Computed values

| Crystal | Space group | Case | Method | Remark | Magnetic moment [μB per atom] |
|---|---|---|---|---|---|
| RuCo3Ni3 | R3m | (11-20) surface, 3.8 Å film | DFT-r2SCAN | - | 1.4 |
| TiMnS4 | P2/m, #10 | - | DFT (LDA) | - | 0.5 |
| Fe3Ni4 | Immm | - | DFT-r2SCAN | - | 1.6 |
| Fe2PtNi | I-4m2, #119 | (100) face, 3.7 Å slab | DFT-r2SCAN | - | 1.9 |
| TaFeTe2 | P3m1, #156 | atomically thin sheet, 2L | PBEsol+SOC | - | 0.2 |
| CrRh2 | P63/mmc, #194 | (10-10) face, 4.6 Å slab | DFT-r2SCAN | doubtful | 0.3 |
| FePt5 | P4/mmm, #123 | (101) face, 8.0 Å slab | DFT-r2SCAN | - | 0.7 |
| Sr2Ru3O8 | C2/m, #12 | (110) face, 5.4 Å slab | PBEsol+SOC | - | 0.1 |
| SrRhF6 | R-3m, #166 | (11-20) face, 10.8 Å slab | HISS | - | 0.1 |
| PtV2Te6 | C2/m, #12 | atomically thin sheet, 2L | r²SCAN+D3(BJ) | - | 0.4 |
| Cr2Cu2SbS6 | C2/m, #12 | - | r²SCAN+rVV10 | - | 0.5 |
| Ti6Ag3Au5 | Amm2, #38 | - | DFT-r2SCAN | doubtful: the cells may be in different spin or electronic states, so their differences needn't come from the stated change | 0.1 |
| MnRuIr4 | P2/m, #10 | - | DFT-PBEsol | - | 0.2 |
| Mn2Co3Al | Cmmm, #65 | - | DFT-HSE06 | - | 1.7 |
| VCo2Ni | R-3m, #166 | - | DFT-PBEsol | - | 0.1 |
| Mo2VSe6 | Cm, #8 | - | rVV10 | - | 0.1 |
| MoInO4 | Cmmm | - | r²SCAN+rVV10 | - | 0.2 |
| MnPt4Fe2Co3 | P2/m, #10 | - | rev-vdW-DF2 | - | 1.5 |
| CaIr2B2 | - | thin film exposing the (010) face, thickness ≈ 9 Å, Gd substituted for the outermost Ca | DFT-r2SCAN | - | 0.7 |
| CaMnRuP2 | F222, #22 | - | DFT-PBEsol | - | 0.2 |
| U2PN2 | I4/mmm, #139 | - | DFT-PBEsol | - | 0.6 |
| EuI2 | Pbca, #61 | (010) face, 14.8 Å slab | HSEsol | - | 2.3 |
| MnSnNi6 | Fm-3m | - | PBEsol+SOC | - | 0.6 |
| IrCo | P-6m2, #187 | (11-20) face, 5.3 Å slab | PBEsol+SOC | - | 1.1 |
| VFe2Pt2 | - | thin film exposing the (001) face, ~8 Å thick ({110} of the parent tetragonal lattice) | DFT-r2SCAN | doubtful | 0.9 |
| TiGa3O6 | R3, #146 | - | DFT-HSE06 | - | 0.1 |
| MnCo10Ni | Pmm2, #25 | - | DFT-r2SCAN | doubtful: the result may owe much to the strain of another method's geometry | 1.7 |
| NiFe | - | thin film exposing the (110) face, slab thickness ca. 9 Å, Miller indices {100} referred to the underlying cubic lattice | WC | - | 1.7 |
| Fe3Ni | R-3m, #166 | (0001) face, 6.5 Å slab | DFT (LDA) | - | 2.2 |
| ZrMnCu4 | F-43m, #216 | - | HSEsol | - | 0.7 |
| CoMnS3 | P21/m | (010) surface, 11.4 Å film | DFT (LDA) | doubtful | 0.2 |
| Ir2Co | - | thin film exposing the (110) face, thickness ≈ 9 Å, indexed as {100} in the underlying cubic cell, Rh substituted for the outermost Co | rev-vdW-DF2 | - | 0.2 |